{"compound": "a free-standing (101) film of 6 cation layers cut from tetragonal (P42/nmc) Hf0.5Zr0.5O2", "system": "indexed on a 3.6 × 3.6 × 5.2 Å cell, Hf and Zr in alternate planes, bare, doped with 1 Ca for Hf and 1 O vacancy per 45 Å² cell, dopants in the outermost cation layer", "method": "r2SCAN+rVV10", "remark": "not checked against measurements; the doped film is only metastable", "solution energy (taking up rock-salt CaO and giving off monoclinic HfO2) [eV per Ca]": -1.481, "change on doping in the vacuum-level step (face near the dopants minus far face) [eV]": -0.48}
{"compound": "free-standing (101) slab of tetragonal (P42/nmc) ZrO₂ with 6 cation layers", "system": "3.6 × 3.6 × 5.2 Å cell setting, bare surfaces, 1 Zr replaced by Ca in the topmost cation layer and 1 O removed from the slab per 45 Å² cell", "method": "one-shot HSE06 on r2SCAN+rVV10 orbitals and geometries", "remark": "not checked against measurements", "solution energy (taking up rock-salt CaO and giving off monoclinic ZrO2) [eV per Ca]": -1.524}